HSE06 on r2SCAN geometries run on amorphous InGaZnO₄ with a low mass density of 5.24 g cm⁻³, Ga atom (neighbours O at 1.81, 1.82 and 1.85 Å; nearest metal Ga at 3.12 Å; 1.74 Å from the defect) with the most spin in its sphere at an O vacancy (charge +1; the missing O was bonded to 2 Ga and 2 Zn; nearest metals Ga at 1.7 Å, Ga at 1.9 Å, Zn at 2.5 Å, Zn at 3.3 Å and Zn at 3.7 Å) (remark: a learned potential made the glass; this form is never the stable one in HSE06) finished: s-projected atomic spin population (PAW sphere) = 0.055 electrons, p-orbital spin population in the atom's PAW sphere = 0.082 electrons, d-projected spin population within the atomic PAW sphere = 0.014 electrons